Al2AsO8Ta (Cmmm) / PBEsol / lowest zone-center optical phonon frequency (negative if imaginary) -68.04 cm⁻¹
C2HfTi2 (R-3m) / PET-MAD-S 1.6 (machine-learned potential) / formation energy from the elements -0.91 eV atom⁻¹